Relaxed structures from a DFT study of N on O's site in La2O3 (P-3m1); at a 4-fold site of O

They can include metastable forms, forms that only their symmetry keeps from distorting, and reference structures, such as a clean host or a free molecule. Many lattices were held, and may come from another functional. Learned potentials proposed many of the starting structures, and made any amorphous part.

A supercell with the defect (28 La, 1 N and 41 O atoms, charge -1), relaxed in r2SCAN:
70
Lattice="9.8381 -3.408 0 1.9676 -10.224 -6.127 -1.9676 10.224 -6.127" pbc="T T T"
O 9.773 -3.372 -12.201
La 7.868 -4.533 -10.75
La 1.967 -1.138 -10.772
La 5.896 -1.132 -10.743
La -0.004 2.257 -10.746
O 9.85 -5.676 -10.089
O 3.927 -2.265 -10.084
O 7.864 -2.263 -10.058
O 1.967 1.123 -10.089
O 5.907 1.139 -10.067
O 5.91 -7.952 -8.304
O 9.84 -7.947 -8.297
O 7.878 -4.554 -8.297
O 3.933 -4.537 -8.298
O 1.968 -1.137 -8.297
O 5.894 -1.137 -8.286
O 0.01 2.266 -8.292
O 3.926 2.271 -8.301
O 7.875 2.266 -8.293
La 7.866 -9.086 -7.64
La 1.97 -5.679 -7.633
La 5.902 -5.682 -7.64
La 9.845 -5.679 -7.628
La 3.931 -2.27 -7.624
La 7.872 -2.279 -7.631
La 1.969 1.128 -7.625
La 5.899 1.139 -7.631
La 0.005 4.545 -7.637
La 3.934 4.544 -7.641
O 5.92 -3.426 -6.153
O 9.804 -3.393 -6.151
O 5.964 -10.19 -6.075
O 9.832 -10.229 -6.118
O 3.934 -6.776 -6.101
O 7.852 -6.833 -6.143
O 1.965 -3.453 -6.147
O 3.969 0.023 -6.147
O 7.875 0.004 -6.128
O 1.97 3.435 -6.142
O 5.859 3.391 -6.1
O 0.004 6.749 -6.073
O 3.976 6.797 -6.088
La 5.903 -7.964 -4.626
La 9.839 -7.964 -4.616
La 3.932 -4.564 -4.625
La 7.861 -4.543 -4.626
La 5.906 -1.126 -4.623
La -0.007 2.276 -4.62
La 3.949 2.284 -4.623
La 7.882 2.28 -4.623
La 1.963 5.685 -4.623
La 1.967 -1.136 -4.549
O 1.962 -5.689 -3.955
O 5.907 -5.686 -3.961
O 9.802 -5.701 -4.004
O 3.97 -2.291 -4.009
O 7.865 -2.271 -3.971
O 5.913 1.137 -3.96
O 1.964 1.177 -4.005
O 0.001 4.538 -3.946
O 3.929 4.549 -3.947
O 3.936 -4.552 -2.179
O 7.86 -4.537 -2.18
N 1.966 -1.136 -2.162
O 5.908 -1.129 -2.177
O -0.016 2.27 -2.172
La 9.861 -5.662 -1.532
La 3.908 -2.255 -1.536
La 7.866 -2.275 -1.512
La 1.965 1.107 -1.535

A supercell with the defect (28 La, 1 N and 41 O atoms, charge -1), relaxed in HSE06:
70
Lattice="9.8381 -3.408 0 1.9676 -10.224 -6.127 -1.9676 10.224 -6.127" pbc="T T T"
O 9.765 -3.366 -12.201
La 1.966 -1.139 -10.764
La 7.863 -4.531 -10.744
La 5.894 -1.13 -10.734
La -0.007 2.257 -10.737
O 9.849 -5.677 -10.093
O 3.924 -2.263 -10.086
O 7.862 -2.262 -10.053
O 1.964 1.121 -10.09
O 5.906 1.14 -10.063
O 5.907 -7.952 -8.305
O 9.837 -7.946 -8.301
O 7.878 -4.555 -8.302
O 3.931 -4.534 -8.302
O 1.966 -1.138 -8.297
O 5.892 -1.137 -8.288
O 0.009 2.266 -8.293
O 3.921 2.27 -8.305
O 7.873 2.267 -8.292
La 5.902 -5.68 -7.65
La 3.933 4.543 -7.65
La 7.864 -9.085 -7.648
La 1.969 -5.675 -7.642
La 9.843 -5.68 -7.639
La 3.93 -2.27 -7.633
La 7.872 -2.281 -7.64
La 1.966 1.127 -7.634
La 5.894 1.139 -7.638
La 0.004 4.546 -7.645
O 1.963 -3.462 -6.151
O 5.923 -3.429 -6.155
O 9.799 -3.391 -6.152
O 5.969 -10.184 -6.073
O 9.829 -10.227 -6.115
O 3.931 -6.765 -6.097
O 7.851 -6.834 -6.144
O 3.971 0.026 -6.15
O 7.874 0.002 -6.123
O 1.969 3.438 -6.143
O 5.846 3.385 -6.098
O 0.007 6.742 -6.073
O 3.983 6.793 -6.086
La 5.902 -7.965 -4.619
La 9.838 -7.965 -4.606
La 3.931 -4.569 -4.618
La 7.86 -4.544 -4.618
La 5.906 -1.126 -4.613
La -0.01 2.276 -4.61
La 3.95 2.286 -4.615
La 7.881 2.278 -4.615
La 1.96 5.685 -4.616
La 1.966 -1.136 -4.536
O 5.907 -5.686 -3.959
O 9.803 -5.702 -4.003
O 3.967 -2.29 -4.01
O 7.864 -2.272 -3.967
O 5.91 1.136 -3.956
O 1.961 1.175 -4.004
O 1.96 -5.689 -3.95
O 0 4.538 -3.943
O 3.926 4.548 -3.943
O 3.935 -4.551 -2.182
O 7.861 -4.538 -2.182
N 1.965 -1.136 -2.162
O 5.906 -1.13 -2.178
O -0.017 2.271 -2.173
La 9.863 -5.662 -1.544
La 3.905 -2.255 -1.549
La 7.866 -2.276 -1.52
La 1.962 1.105 -1.547

A supercell with the defect (28 La, 1 N and 41 O atoms, charge -1), relaxed in PBEsol:
70
Lattice="9.8381 -3.408 0 1.9676 -10.224 -6.127 -1.9676 10.224 -6.127" pbc="T T T"
O 9.762 -3.366 -12.198
La 1.965 -1.139 -10.764
La 7.863 -4.529 -10.746
La 5.894 -1.129 -10.736
La -0.009 2.255 -10.739
O 9.847 -5.676 -10.088
O 3.925 -2.263 -10.081
O 7.862 -2.262 -10.052
O 1.964 1.122 -10.086
O 5.906 1.141 -10.06
O 5.908 -7.951 -8.309
O 9.838 -7.946 -8.306
O 7.876 -4.554 -8.307
O 3.932 -4.534 -8.307
O 1.966 -1.138 -8.302
O 5.892 -1.137 -8.293
O 0.008 2.265 -8.299
O 3.922 2.269 -8.31
O 7.874 2.266 -8.296
La 7.865 -9.084 -7.646
La 1.97 -5.673 -7.639
La 5.901 -5.679 -7.649
La 9.842 -5.68 -7.64
La 3.931 -2.27 -7.635
La 7.872 -2.282 -7.638
La 1.966 1.128 -7.636
La 5.893 1.138 -7.637
La 0.005 4.544 -7.644
La 3.932 4.541 -7.649
O 1.962 -3.467 -6.153
O 5.922 -3.429 -6.156
O 9.793 -3.39 -6.154
O 3.977 0.028 -6.153
O 5.969 -10.183 -6.07
O 9.828 -10.225 -6.114
O 3.933 -6.763 -6.097
O 7.853 -6.833 -6.145
O 7.876 0 -6.12
O 1.968 3.436 -6.147
O 5.843 3.383 -6.099
O 0.005 6.743 -6.067
O 3.984 6.794 -6.085
La 5.902 -7.966 -4.621
La 9.839 -7.966 -4.606
La 3.93 -4.569 -4.619
La 7.86 -4.543 -4.618
La 5.906 -1.125 -4.613
La -0.012 2.276 -4.61
La 3.951 2.286 -4.617
La 7.883 2.278 -4.616
La 1.959 5.686 -4.618
La 1.965 -1.136 -4.539
O 5.907 -5.686 -3.956
O 9.805 -5.7 -3.994
O 3.965 -2.289 -4.001
O 7.863 -2.272 -3.962
O 5.912 1.137 -3.953
O 1.962 1.173 -3.997
O 1.96 -5.69 -3.947
O 0 4.537 -3.939
O 3.926 4.549 -3.942
O 3.935 -4.551 -2.184
O 7.86 -4.539 -2.185
N 1.965 -1.136 -2.164
O 5.906 -1.129 -2.181
O -0.017 2.271 -2.175
La 9.858 -5.664 -1.543
La 3.909 -2.257 -1.548
La 7.866 -2.277 -1.517
La 1.963 1.11 -1.546

A supercell with the defect (28 La, 1 N and 41 O atoms, charge -1), relaxed in RPBE:
70
Lattice="9.8381 -3.408 0 1.9676 -10.224 -6.127 -1.9676 10.224 -6.127" pbc="T T T"
O 9.778 -3.373 -12.203
La 7.868 -4.534 -10.753
La 1.968 -1.138 -10.774
La 5.896 -1.133 -10.745
La -0.003 2.257 -10.748
O 9.85 -5.676 -10.093
O 3.928 -2.264 -10.087
O 7.865 -2.263 -10.061
O 1.967 1.123 -10.09
O 5.906 1.138 -10.071
O 5.91 -7.952 -8.301
O 9.84 -7.947 -8.296
O 7.878 -4.555 -8.297
O 3.934 -4.536 -8.296
O 1.968 -1.137 -8.294
O 5.895 -1.138 -8.285
O 0.011 2.266 -8.289
O 3.926 2.271 -8.299
O 7.875 2.266 -8.29
La 7.867 -9.085 -7.638
La 1.971 -5.678 -7.632
La 5.903 -5.682 -7.639
La 9.846 -5.679 -7.627
La 3.931 -2.27 -7.622
La 7.873 -2.28 -7.63
La 1.969 1.127 -7.623
La 5.898 1.139 -7.63
La 0.005 4.545 -7.636
La 3.934 4.545 -7.639
O 5.922 -3.426 -6.152
O 9.803 -3.393 -6.151
O 5.96 -10.192 -6.078
O 9.832 -10.227 -6.118
O 3.934 -6.774 -6.098
O 7.854 -6.833 -6.142
O 1.964 -3.456 -6.149
O 3.971 0.023 -6.149
O 7.875 0.002 -6.126
O 1.97 3.434 -6.142
O 5.858 3.39 -6.098
O 0.005 6.754 -6.076
O 3.977 6.797 -6.087
La 5.902 -7.963 -4.628
La 9.839 -7.965 -4.617
La 3.932 -4.566 -4.626
La 7.862 -4.543 -4.627
La 5.906 -1.126 -4.624
La -0.008 2.276 -4.62
La 3.95 2.285 -4.624
La 7.881 2.28 -4.625
La 1.964 5.686 -4.625
La 1.967 -1.136 -4.548
O 1.962 -5.69 -3.956
O 5.908 -5.686 -3.963
O 9.804 -5.701 -4.004
O 3.969 -2.29 -4.011
O 7.866 -2.271 -3.971
O 5.913 1.137 -3.961
O 1.964 1.175 -4.006
O 0.001 4.538 -3.949
O 3.929 4.549 -3.949
O 3.936 -4.551 -2.176
O 7.862 -4.537 -2.177
N 1.966 -1.136 -2.164
O 5.908 -1.129 -2.174
O -0.015 2.271 -2.169
La 9.866 -5.661 -1.532
La 3.905 -2.253 -1.537
La 7.866 -2.275 -1.511
La 1.965 1.102 -1.535
